Task: estimate the r²SCAN+rVV10 result for polar orthorhombic (Pca21) Hf0.5Zr0.5O2 with Al on 3.12% of the cation sites, Gd on 3.12% of the cation sites and compensating vacancies on 1.56% of the O sites (stress-free, one quasi-random Hf15Zr15AlGdO63 cell, uniform polarization reversal through the tetragonal structure) (remark: 4f levels left out).
Answer: volume per cation site (at the transition state) 33.76 Å³ and calculated band gap (at the transition state) 4.4 eV

Task: estimate the TASK on r²SCAN geometries result for Si3Ge (P-4m2) with Be on 6.25% of the Ge sites (7.5×10²⁰ cm⁻³) (ordered alloy, periodic array of neutral dopants, at the undoped r2SCAN lattice, no spin-orbit coupling) (remark: not checked against measurements).
Answer: shift of the valence band edge on doping (aligned at the host's cores) 0.207 eV, spectral weight kept by the valence band edge 95 %, share of the valence band edge on Be 3.5 %, shift of the conduction band edge on doping (aligned at the host's cores) 0.127 eV, spectral weight kept by the conduction band edge 94 % and share of the conduction band edge on Be 0.7 %